Calculations on BaCaTe4 (P4/nbm) with PET-MAD-S 1.6 (machine-learned potential) yield a min. optical phonon freq. at Γ (imag. as negative) of 37.30 cm⁻¹.

With DFT-LDA, we obtain for a neutral Ge interstitial in Sn6GeO8 (P63mc) (30-atom cell) a computed max. energy gap near E_F of 1.159 eV and a computed electronic gap between occupied and empty levels of 0.033 eV.

With r2SCAN+D3(BJ), we obtain for a nanosheet of MnCoO₄ (C2/m, no. 12) (3 monolayers) an energy of cleavage of 0.3 J m-2.

Calculations on the neutral La vacancy in CaLa₆Te₈ (I4/mmm, no. 139) (30-atom supercell, elemental reference states) with DFT (r2SCAN) yield an E_form of 2.4 eV.

With hybrid DFT (HSE06), we obtain for a Pt-on-Pd substitution (site 1 of 2) in TiAl3-type Pd₃In (substituted fraction x = 1/24) a N(E) within ~0.4 eV of E_F of 0.295 states/eV per atom.

With DFT (PBEsol), we obtain for Ta₂NbGaN (Cmc2₁, no. 36) an enthalpy of formation of -0.8 eV per atom.

Calculations on Zr₂AuAg (P4/mmm, no. 123) with hybrid DFT (HSE06) yield a N(E) within ~0.4 eV of E_F of 0.901 states/eV per atom.

With hybrid DFT (HSE06), we obtain for the (110) surface of RhCo4Ga5 (P4/mmm) (6.1 Å film) (remark: doubtful) an E_vac − E_F of 4.4 eV.

Calculations on a neutral Te-on-S antisite defect (site 4 of 5) in Hf₂Zr₂S₅Te₃ (P1, no. 1) (24-atom supercell, elemental reference states) with r2SCAN+rVV10+SOC (remark: doubtful: it includes the strain energy of another functional's geometry) yield an E_form of 1.4 eV.

Calculations on Ag₁₀CuAu₃ (Pm, no. 6) with PET-OMat-S (machine-learned potential) yield a transverse elastic wave velocity in the polycrystal of 1.354 km s⁻¹ and a Debye characteristic temperature from elastic data of 175.9 K.

With DFT (PBEsol), we obtain for IrRhZnGa (F-43m) an enthalpy of formation of -0.5 eV per atom.

With rMS-RPBEl, we obtain for Ca₂MgHf₉N₃ (P-3m1, no. 164) a N(E) within ~0.4 eV of E_F of 0.676 states/eV per atom.

Calculations on half-Heusler ZrNiBi with DFT (PBEsol) yield a N(E) within ~0.2 eV of E_F of 0.644 states/eV per atom and a Fermi-surface average of v_F of 4.488 10⁵ m/s.

Calculations on NbCo₄Ni (F-43m, no. 216) with v2-sregTM yield a N(E) within ~0.4 eV of E_F of 1.263 states/eV per atom, a spin polarization P close to the Fermi level of -58.62 % and a largest on-site spin moment of 1.427 Bohr magnetons.

With hybrid DFT (HSE06), we obtain for the La₄RhIn (001) surface (C2/c, no. 15) (11.2 Å thin film) a N(E) within ~0.2 eV of E_F of 0.819 states/eV per atom.

With MACE-MPA-0 (machine-learned potential), we obtain for a neutral H interstitial defect in LaRh₂P₂ (P3₂21, no. 154) (30-atom supercell, elemental reference states) an E_form of 0.3 eV.